When the reaction F* + MoOCl4 → MoOFCl4* (bound by one of its O in the place of that F) on F-terminated amorphous Al2O3 (7.2 F nm⁻²) (surface cell area 1.11 nm², p = 10 Pa) is calculated with transition-state theory on optB88-vdW//r2SCAN+rVV10 (remark: r2SCAN+rVV10 missed its lab check on sticking probabilities; includes a rearrangement of the surface; one patch of a glass that a learned potential made; the product can fall back, so it assumes a further step that takes 1 s; the slab has a lower form; with estimated vibrations), the log10 of the net turnover frequency in s⁻¹ at 150 °C, neglecting competing reactions is -7.1, the log10 of the net turnover frequency in s⁻¹ at 250 °C, neglecting competing reactions is -7.8, the log10 of the net turnover frequency in s⁻¹ at 350 °C, neglecting competing reactions is -8.9 and the log10 of the net turnover frequency in s⁻¹ at 450 °C, neglecting competing reactions is -9.7. When P-4m2 Si3Ge with 2.5×10²⁰ Sb atoms/cm³ occupying 0.694% of the Si positions (ordered alloy, periodic array of neutral dopants, site beside 2 Si and 2 Ge, at the undoped r2SCAN lattice, a competing form, moved to the site beside 4 Si, site symmetry -42m) is calculated with r2SCAN (remark: not checked against measurements), the energy relative to the preferred form with site symmetry mm2 is 0.08 eV, the average first-shell distance around antimony is 2.568 Å and the shift of Sb away from its nominal lattice site is 0.00 Å. We ran r2SCAN + transition-state theory with r2SCAN vibrations on Nb vacancy in NbSi2 (P6222) (remark: this method missed its lab check on diffusion in compounds; a lower path may exist) and found that its log10 of the basal-plane defect diffusion coefficient in cm²/s at 300 °C is -41.8. We ran HSE06 on r2SCAN geometries on an O atom (bonded to 3 In and 1 Zn; 3.47 Å from the defect) at interstitial H (charge -1; as a hydroxyl; nearest metals In at 2.7 Å, In at 2.8 Å, In at 2.9 Å, In at 3.0 Å and Zn at 3.1 Å) in a-In–Ga–Zn–O with cation ratio In:Ga:Zn = 3:1:1 (remark: such values missed their lab check; a learned potential made the glass; metals trap two of the electrons, and in HSE06 such forms are almost never as stable as charge +1; includes a lasting rearrangement of the glass) and found that its ¹⁷O quadrupole coupling constant (C_Q) is 1.77 MHz. We ran r2SCAN+rVV10 on one H2 molecule in a-SiBCN containing 8 at.% H (Si28B24N54C8H10 cell) (TS geometry, bottleneck site of one supercell, within a ring formed by 4 Si, 3 B and 7 N atoms, centred 1.89 Å from the closest atom of the undistorted network, shortest contact H···N = 1.93 Å) (remark: the glass is a bond-switching model; for the intact gas, which may also react with the glass) and found that its highest harmonic eigenfrequency of the guest with the glass immobilised is 4400 cm-1, its 2nd highest harmonic vibrational wavenumber of the guest in the rigid glass is 1080 cm-1, its 3rd largest harmonic wavenumber of the guest species with the host immobilized is 700 cm-1, its 4th highest harmonic frequency from the guest-only partial Hessian is 550 cm-1 and its 5th highest harmonic frequency from the guest-only partial Hessian is 450 cm-1. We ran r2SCAN ΔSCF on r2SCAN+rVV10 geometries on a C atom (in C5H9N2, which has no bond to the surface; bonded to H, C and N; one of 2 alike) of reacted 1,3-dimethylimidazol-2-ylidene (turned into C5H9N2 (with H from the slab, with no bond to the surface)) on H/Si0.5Ge0.5(100)-(2×1) with two H per dimer, one on each atom (surface coverage 0.82 nm⁻²) (remark: not checked against measurements; one random arrangement of the alloy; other products may be lower) and found that its core-level C 1s binding-energy shift (relative to C bonded to H, C and N in gaseous IMe) is -0.58 eV, its initial-state part of the C 1s shift (relative to C bonded to H, C and N in gaseous IMe) is 1.29 eV and its final-state (screening) part of the C 1s shift (relative to C bonded to H, C and N in gaseous IMe) is -1.87 eV. When outward transport of carbon atoms at the PtSi (011) facet terminated by silicon (axes b < a < c, 1.3 C atoms/nm², from its most stable site up to 2.37 Å deep to that on the surface) is calculated with r2SCAN+rVV10 + harmonic transition-state theory on rescaled rev-vdW-DF2 geometries and vibrations (remark: not checked against measurements; a host atom moved far off its site; the saddle leads to a state with a displaced host atom), the rate constant at 200 °C expressed as log₁₀(k/s⁻¹) is 7.3, the rate constant at 300 °C expressed as log₁₀(k/s⁻¹) is 8.3 and the rate constant at 400 °C expressed as log₁₀(k/s⁻¹) is 9.0. When the reaction HCl* → Cl* + H* on Si-terminated C54-TiSi2(111) precovered with 10.3 Cl per nm² (supercell area of 1.36 nm²) is calculated with harmonic transition-state theory on RPBE//rev-vdW-DF2 (remark: the layer has a lower arrangement that the search missed; the surface itself rearranges; counts from the reactant's rearranged layer; may include a further rebuilding of the surface; the saddle is mainly another motion than the bond's breaking), the log10(sr) at 300 °C, with sr the reactive sticking coefficient without blocking by the layer is -13.3.